HISS gives tetragonal FeIr₂Rh [I4̄m2] (at 2 GPa) a calculated energy gap of 0.00 eV.
optB88-vdW predicts that trigonal KInW₂O₈ (potassium indium double tungstate) [P3̄m1] has a calculated energy gap of 4.66 eV.